Computed values

Al5Ru6Ta (Cmmm) was studied in r2SCAN, from the optical spectrum, where its plasma energy of the free electrons equals 4.75 eV.
MoTa2Ti (Immm) was studied in r2SCAN, from the optical spectrum, where its plasma energy of the free electrons equals 5.88 eV.
Within r2SCAN, from the optical spectrum, Sn2Y (Cmcm) is found to have a plasma energy of the free electrons of 5.07 eV.
Sc3Ir2Cu (P-3m1) was studied in r2SCAN, from the optical spectrum, where its plasma energy of the free electrons equals 4.81 eV.